- ordered AlAs0.25Sb0.75(11-20) surface (P3m1), film 10.6 angstroms in thickness: DFT (LDA) electron affinity 3.9 eV
- TiInF5(010) surface (Imm2), film 4.5 angstroms in thickness: DFT (PBEsol) electron affinity 5.0 eV
- PbSbO2I, (110) film, about 11 Å thick (on the ordered crystal's own axes), with Cl for the outermost I: hybrid DFT (HSE06) electron affinity 2.9 eV
- potassium cuprate(III) (KCuO2), (100)-oriented film, ca. 9 Å thick: DFT (PBEsol) electron affinity 3.3 eV